Simulation summary

Within r²SCAN+rVV10 on r²SCAN geometries, the recoil ejection of AlF from the surface of clean Al(111) surface after addition of 1.2 F/nm² (center-of-mass impulse on AlF along the outward normal, with its Al atom 1.69 Å below the highest atom and 6 Al-Al bonds to the substrate, cell area 0.83 nm², T = 0 K) (remark: the same calculation in r2SCAN missed its lab check on differences between elements' cohesive energies) is found to have an energy to remove a neutral AlF fragment to infinity without any relaxation of 2.48 eV.

The recoil ejection of O from the surface of rearranged form of fluorinated wurtzite ZnO(10-10), with F (50° off-normal (outward) kick at a random open azimuth on the O atom 1.73 Å under the highest atom, 3-fold O-Zn bonded to the surface, 1.34 nm² surface cell at 0 K) was studied in HSE06 on r²SCAN geometries (remark: not checked against measurements), where its energy required to fully detach neutral O without re-optimisation of any atomic positions equals 6.41 eV.

Within RPBE on r²SCAN geometries, the recoil ejection of N from the surface of (10-10) face of β-Si3N4 with 4.5 × 10¹⁴ NH2/cm² and 4.5 × 10¹⁴ NH/cm² (T = 0 K, cell area A = 1.32 nm², outward recoil ⊥ surface, N bound to 3 substrate Si atoms, height −2.70 Å relative to the topmost atom) (remark: not checked against measurements) is found to have an energy required to fully detach neutral N without re-optimisation of any atomic positions of 10.47 eV.

Within PBEsol on r²SCAN geometries, the recoil ejection of W from the surface of clean W(110) surface after addition of 4.7 F/nm² (outward normal recoil of W (10 W-W, 1 W-F surface bonds, depth 1.59 Å below the top atom), cell area 0.85 nm², 0 K) (remark: the same calculation in r2SCAN missed its lab check on differences between elements' cohesive energies; the free atom's calculated spin isn't the real one's) is found to have an energy required to fully detach neutral W without re-optimisation of any atomic positions of 10.80 eV.

The recoil ejection of HfCl from the surface of amorphous HfO2 (6.7 OH per nm²) after substitution of Cl for OH at 6.7 per nm² (HfCl kicked as a whole normal to and out of the surface, 2 Hf-O and 3 Hf-Cl bonds to the surface, Hf lying 2.37 Å below the top atom, 1.19 nm² lateral cell, 0 K) was studied in PBEsol on r²SCAN geometries (remark: not checked against measurements; a learned potential made the glass), where its energy to remove a neutral HfCl fragment to infinity without any relaxation equals 17.88 eV.

The recoil ejection of H from the surface of hydrogen-terminated silicon (100)-(2×1) with singly capped dimer atoms, modified by adding 5.1 × 10¹⁴ cm⁻² of HF (primary knock-on atom H in the topmost position, 1 H–Si bond to the slab, directed along the normal toward vacuum, 1.18 nm² cell, 0 K) was studied in PBEsol on r²SCAN geometries (remark: the same calculation in r2SCAN missed its lab check on differences between elements' cohesive energies), where its energy required to fully detach neutral H without re-optimisation of any atomic positions equals 3.87 eV.

The recoil ejection of MoCl2 from the surface of Cl-substituted monolayer MoS2 (2.9 Cl per nm² on S sites) (outward-normal kick to the whole MoCl2 group incl. shared ligands, 4 Mo-S and 4 Cl-Mo bonds to the surface, Mo 1.90 Å below the highest atom, 1.40 nm² cell, 0 K) was studied in r2SCAN (remark: not checked against measurements), where its energy to remove a neutral MoCl2 fragment to infinity without any relaxation equals 9.84 eV.

Within PBEsol on r²SCAN geometries, the recoil ejection of GaF from the surface of rearranged form of bare β-Ga2O3(010), then modified (O replaced by 2 F: 0.7 per nm²) (kick along the outward normal to the group GaF as a whole with ligands that it shared with its neighbours, which has 3 Ga-O and 1 F-Ga bonds to the surface and whose Ga lies 0.53 Å below the highest atom, 1.37 nm² cell at 0 K) (remark: not checked against measurements) is found to have an energy to remove a neutral GaF fragment to infinity without any relaxation of 9.21 eV.